Relaxed structures from a DFT study of the reaction SiH3N(CH3)2* → SiH2N(CH3)2* + H* on Si-terminated Mo3Si(110) precovered with 7.4 Br per nm²

They can include metastable forms and reference structures, such as a clean host or a free molecule. Learned potentials proposed many of the starting structures, and made any amorphous part.

A slab (Br10Mo48Si24), relaxed in rev-vdW-DF2 with the first 32 atoms held:
82
Lattice="11.9807 0 0 -3.9936 11.2955 0 0 0 25" pbc="T T F"
Si 5.99 0 6
Si 9.984 1.412 6
Si 1.997 2.824 6
Si 5.99 4.236 6
Si -1.997 5.648 6
Si 1.997 7.06 6
Si 5.99 8.472 6
Si -1.997 9.884 6
Mo 0.499 0.706 6.865
Mo 3.494 0.706 6.865
Mo -0.499 3.53 6.865
Mo 8.486 3.53 6.865
Mo 4.493 6.354 6.865
Mo 7.488 6.354 6.865
Mo 0.499 9.178 6.865
Mo 3.494 9.178 6.865
Mo 7.987 0.706 7.729
Mo 5.99 2.118 7.729
Mo 3.994 3.53 7.729
Mo 1.997 4.942 7.729
Mo 0 6.354 7.729
Mo -1.997 7.766 7.729
Mo 7.987 9.178 7.729
Mo 5.99 10.589 7.729
Mo 1.498 2.118 8.594
Mo 10.483 2.118 8.594
Mo 6.489 4.942 8.594
Mo 9.485 4.942 8.594
Mo 2.496 7.766 8.594
Mo 5.491 7.766 8.594
Mo -1.498 10.589 8.594
Mo 1.498 10.589 8.594
Si 11.963 0.009 9.421
Si 4.005 1.4 9.437
Si 7.997 2.824 9.441
Si 0.005 4.24 9.421
Si 3.994 5.64 9.429
Si 7.993 7.07 9.441
Si -0.003 8.454 9.437
Si 3.987 9.893 9.43
Mo 5.45 3.432 10.331
Mo 2.568 3.605 10.323
Mo 1.456 6.277 10.317
Mo -1.458 6.41 10.334
Mo -2.538 9.111 10.324
Mo 6.532 9.268 10.313
Mo 9.382 0.621 10.371
Mo 6.58 0.801 10.371
Mo 1.991 0.686 11.137
Mo 0.013 2.125 11.064
Mo 5.994 6.351 11.072
Mo 3.999 7.77 11.142
Mo 1.998 9.182 11.11
Mo -0.029 10.567 11.103
Mo 9.989 3.546 11.152
Mo 7.999 4.951 11.158
Mo 0.382 4.795 12.046
Mo 7.632 10.725 12.028
Mo 4.335 1.962 12.079
Mo 3.597 5.12 12.09
Mo 8.443 7.642 12.064
Mo -0.431 7.889 12.07
Mo 7.671 2.364 12.245
Mo 4.303 10.33 12.237
Si 10.031 1.434 12.662
Si 2.019 2.835 12.687
Si 5.986 4.256 12.672
Si 1.99 7.001 12.703
Si 6.021 8.468 12.667
Si 1.955 11.269 12.668
Si -1.948 5.717 12.867
Si -2.023 9.809 12.854
Br 11.148 0.516 14.507
Br 4.847 0.924 14.531
Br 0.927 3.821 14.581
Br 4.714 4.871 14.604
Br 0.84 7.837 14.589
Br 7.158 7.769 14.585
Br 7.858 2.456 14.751
Br 4.114 10.106 14.755
Br 9.8 5.435 15.131
Br -1.877 10.088 15.141
